Computed values

Crystal & Case & Method & Remark & Result \\
\hline
gas-phase reaction Si(CH3)3(N(CH3)2) → SiH(CH3)3 + CH3NCH2 & - & ωB97M-V//PBE0-D3(BJ) & this method missed its lab check on main-group barriers & activation enthalpy at 298 K (one step) 338.9 kJ/mol \\
gas-phase reaction Hf(CH3O)3Cp + cyclo[CH2SiH2CH2SiH2] → Hf(CH2SiH2CH2SiH2(cyclo[CHCHCHCHCH]))(CH3O)3 & second reactant: a molecular model of a carbosilane ring of two Si; surface modeled: a low-k organosilicate & r²SCAN-D4//ωB97X-D3(BJ) & not checked against measurements; another of the model's groups binds in the highest saddle, which may lie too low & activation enthalpy at 298 K (from separated reactants, singlet path) 165.5 kJ/mol \\
gas-phase reaction tmeda → CH3N(CH3)CHCH2 + HN(CH3)2 & tmeda: tetramethylethylenediamine & r²SCAN+rVV10//PBE0-D3(BJ) & the same calculation in ωB97M-V missed its lab check on main-group barriers & activation enthalpy at 298 K (one step) 249.7 kJ/mol \\
gas-phase reaction Si(OCH3)3(CH2CH2CH3) + SiH(OSiH3)3 → Si(OCH3)2(CH2CH2CH3)(Si(OSiH3)3) + CH3OH & second reactant: a molecular model of a hydride; surface modeled: silica & r²SCAN-D4//ωB97X-D3(BJ) & not checked against measurements & activation enthalpy at 298 K (from separated reactants, singlet path) 232.2 kJ/mol \\
gas-phase protolysis Rh(cod)Cp + HCl → Rh(cod)Cl + CpH & cod: 1,5-cyclooctadiene & r²SCAN-D4//ωB97X-D3(BJ) & the same calculation in ωB97M-V missed its lab check on activation energies; the saddle lies below the separated products & activation enthalpy at 298 K (from separated reactants, singlet path) 60.5 kJ/mol \\
protolytic ligand substitution of NbCl5(g) with (CH3)2NNH2(g) that produces Nb(CH3N(CH3)NH)Cl4(g) and releases HCl(g) & - & PW6B95-D3(BJ)//ωB97X-D3(BJ) & the same calculation in ωB97M-V missed its lab check on activation energies & activation enthalpy at 298 K (from separated reactants, singlet path) -18.1 kJ/mol \\
gas-phase reaction AsH2(SMe) → AsH + MeSH & - & r²SCAN-D4//PBE0-D3(BJ) & not checked against measurements; the products need a change of spin & activation enthalpy at 298 K (one step) 174.3 kJ/mol \\
gas-phase protolysis MoCp(CO)2(NO) + CH3OH → Mo(CH3O)(CO)2(NO) + CpH & - & PBE0-D3(BJ)//ωB97X-D3(BJ) & the same calculation in ωB97M-V missed its lab check on activation energies; the saddle lies below the separated products & activation enthalpy at 298 K (from separated reactants, singlet path) 114.4 kJ/mol \\
gas-phase reaction AsH2(OMe) → AsH + MeOH & - & ωB97M-V//PBE0-D3(BJ) & not checked against measurements; the products need a change of spin & activation enthalpy at 298 K (one step) 212.1 kJ/mol; Gibbs energy of activation at 298 K and 1 bar (one step) 210 kJ/mol; Gibbs energy of activation at 500 K and 1 bar (one step) 209 kJ/mol; Gibbs energy of activation at 700 K and 1 bar (one step) 208 kJ/mol \\
the gas-phase reaction In(NEt2)3 + NH3 → In(NH2)(NEt2)2 + HNEt2 & - & ωB97M(2)//PBE0-D3(BJ) & not checked against measurements; the saddle lies below the separated products; the reactants first form a complex; the barrier from the reactants' complex may be much higher & activation enthalpy at 298 K (one step, from separated reactants) -24.2 kJ/mol \\
gas-phase reaction Nb(NtBu)(NMe2)3 → Nb(NtBu)H(NMe2)2 + MeN=CH2 & - & ωB97M(2)//PBE0-D3(BJ) & not checked against measurements; the saddle lies below the separated products & activation enthalpy at 298 K (one step) 175.0 kJ/mol \\
gas-phase reaction Hf(CH3O)3Cp + SiH(NH2)3 → HfH(CH3O)3 + Si(NH2)3(cyclo[CHCHCHCHCH]) & second reactant: a molecular model of a hydride on nitride; surface modeled: silicon nitride & PBE0-D3(BJ)//ωB97X-D3(BJ) & not checked against measurements; the saddle lies below the separated products; another of the model's groups binds in the highest saddle, which may lie too low & activation enthalpy at 298 K (from separated reactants, singlet path) 87.9 kJ/mol \\
gas-phase reaction GaH2(OMe) → GaH + MeOH & - & PBE0-D3(BJ) & not checked against measurements & activation enthalpy at 298 K (one step) 222.4 kJ/mol; activation entropy at 298 K and 1 bar (one step) 12 J/(mol K) \\
the gas-phase reaction Si(CH3)2(N(CH3)2)2 + SiH(NH2)3 → SiH(CH3)2(N(CH3)2) + Si(NH2)3(N(CH3)2) & second reactant: a molecular model of a hydride on nitride; surface modeled: silicon nitride & PW6B95-D3(BJ)//ωB97X-D3(BJ) & not checked against measurements & activation enthalpy at 298 K (from separated reactants, singlet path) 83.7 kJ/mol \\
gas-phase reaction Pb(OEt)2 → PbH(OEt) + MeCHO & - & PBE0-D3(BJ) & not checked against measurements; the saddle lies below the separated products & activation enthalpy at 298 K (one step) 101.7 kJ/mol; activation entropy at 298 K and 1 bar (one step) -8 J/(mol K) \\
Al(CH$_3$)$_2$Cl + SiH$_2$Cl$_2$ → Al(SiHCl$_2$)(CH$_3$)Cl + CH$_4$ (silylation, gas phase) & - & PW6B95-D3(BJ)//ωB97X-D3(BJ) & not checked against measurements & activation enthalpy at 298 K (from separated reactants, singlet path) 132.4 kJ/mol \\
abstraction SiBr$_4$(g) + H(g) → SiBr$_3$(g) + HBr(g) & - & PBE0-D3(BJ)//ωB97X-D3(BJ) & the same calculation in ωB97M-V missed its lab check on activation energies & activation enthalpy at 298 K (from separated reactants, doublet path) 26.8 kJ/mol \\
the gas-phase reaction BH3 + H2O → BH2(OH) + H2 & - & PBE0-D3(BJ) & not checked against measurements; the barrier from the reactants' complex may be much higher & activation enthalpy at 298 K (one step, from separated reactants) 16.4 kJ/mol; activation entropy at 298 K and 1 bar (one step, from separated reactants) -131 J/(mol K) \\
gas-phase protolysis Mo(CH2CHCH2)Cp(CO)2 + N2H4 → Mo(NH2NH)Cp(CO)2 + CH3CHCH2 & - & r²SCAN-D4//ωB97X-D3(BJ) & the same calculation in ωB97M-V missed its lab check on activation energies & activation enthalpy at 298 K (from separated reactants, singlet path) 78.6 kJ/mol \\
gas-phase reaction IrCp(cod) + NH3 → Ir(NH2)(cod) + CpH & cod: 1,5-cyclooctadiene & CCSD(T)//ωB97M-V & not checked against measurements; the saddle lies below the separated products; the barrier from the reactants' complex may be much higher & activation enthalpy at 298 K (one step, from separated reactants) 140.9 kJ/mol \\
gas-phase reaction ZnCl(OiPr) → ZnHCl + Me2CO & - & ωB97M-V//PBE0-D3(BJ) & not checked against measurements & activation enthalpy at 298 K (one step) 131.0 kJ/mol; Gibbs energy of activation at 298 K and 1 bar (one step) 133 kJ/mol; Gibbs energy of activation at 500 K and 1 bar (one step) 133 kJ/mol; Gibbs energy of activation at 700 K and 1 bar (one step) 133 kJ/mol \\
ZrCl$_4$ + SiHCl$_3$ → Zr(SiCl$_3$)Cl$_3$ + HCl (silylation, gas phase) & - & ωB97M-V//ωB97X-D3(BJ) & not checked against measurements & activation enthalpy at 298 K (from separated reactants, singlet path) 195.3 kJ/mol \\
gas-phase reaction Rh(iPr-amd)(cod) + NH3 → Rh(NH2)(cod) + HiPr-amd & cod: 1,5-cyclooctadiene, iPr-amd: N,N'-diisopropylacetamidinato & ωB97M(2)//PBE0-D3(BJ) & not checked against measurements; the saddle lies below the separated products; the barrier from the reactants' complex may be much higher & activation enthalpy at 298 K (one step, from separated reactants) 12.7 kJ/mol \\
abstraction MoBr$_4$(g) + H(g) → MoBr$_3$(g) + HBr(g) & - & ωB97M-V//ωB97X-D3(BJ) & this method missed its lab check on activation energies & activation enthalpy at 298 K (from separated reactants, quartet path) 16.0 kJ/mol \\
the gas-phase reaction AlCl3 + H2O → AlCl2(OH) + HCl & - & CCSD(T)//ωB97M-V & not checked against measurements; the saddle lies below the separated products; the reactants first form a complex; the barrier from the reactants' complex may be much higher & activation enthalpy at 298 K (one step, from separated reactants) -15.5 kJ/mol \\
gas-phase reaction AlMe2(NEt2) → AlMe2(NHEt) + C2H4 & - & PBE0-D3(BJ) & not checked against measurements & activation enthalpy at 298 K (one step) 280.2 kJ/mol; activation entropy at 298 K and 1 bar (one step) 3 J/(mol K) \\
ligand redistribution HfCl$_4$(g) + Si$_2$H$_6$(g) → HfHCl$_3$(g) + SiH$_3$SiH$_2$Cl(g) & - & ωB97M-V//ωB97X-D3(BJ) & not checked against measurements & activation enthalpy at 298 K (from separated reactants, singlet path) 109.6 kJ/mol \\
the gas-phase reaction GeEt4 + NH3 → GeEt3(NH2) + C2H6 & - & CCSD(T)//PBE0-D3(BJ) & not checked against measurements; the barrier from the reactants' complex may be much higher & activation enthalpy at 298 K (one step, from separated reactants) 238.7 kJ/mol \\
gas-phase reaction GeH3(OtBu) → GeH3(OH) + Me2C=CH2 & - & CCSD(T)//PBE0-D3(BJ) & not checked against measurements & activation enthalpy at 298 K (one step) 247.9 kJ/mol \\
the gas-phase oxidative addition IrCl3 + NH3 → IrH(NH2)Cl3 & - & CCSD(T)//ωB97X-D3(BJ) & the same calculation in ωB97M-V missed its lab check on activation energies; a large T1 diagnostic; strong spin-orbit coupling is left out; its basis overbinds saddles with such heavy atoms, so the barrier is probably too low & activation enthalpy at 298 K (from separated reactants, triplet path) -11.6 kJ/mol \\
gas-phase reaction SiMe2(OMe)2 + NH3 → SiMe(NH2)(OMe)2 + CH4 & - & PBE0-D3(BJ) & not checked against measurements; the barrier from the reactants' complex may be much higher & activation enthalpy at 298 K (one step, from separated reactants) 190.4 kJ/mol; activation entropy at 298 K and 1 bar (one step, from separated reactants) -158 J/(mol K) \\
gas-phase reaction MoOCl4 + H2 → Mo(O)HCl3 + HCl & - & PBE0-D3(BJ) & not checked against measurements & activation enthalpy at 298 K (one step, from separated reactants) 122.9 kJ/mol; activation entropy at 298 K and 1 bar (one step, from separated reactants) -109 J/(mol K) \\